Crystal	Symmetry	Functional	Result
CdGeO3	C2/c	r2SCAN	electron DOS effective mass 0.29 m_0; effective density of states at the conduction band edge at 300 K 3.8e+18 per cm³; energy separation to the next conduction band 3.22 eV; hole effective mass 3.0 m_0; mh* (DOS) 4.7 m_0; NV (300 K) 2.6e+20 per cm³
FeMoNiPt	I-4m2, no. 119	r2SCAN	Mo 4d orbital occupancy per atom 5.4; centroid of the occupied Mo 4d PDOS (EF = 0) -3.16 eV; Fe 3d orbital occupancy per atom 6.6; centroid of the occupied Fe 3d PDOS (EF = 0) -3.21 eV; Ni 3d orbital occupancy per atom 8.8; centroid of the occupied Ni 3d PDOS (EF = 0) -2.34 eV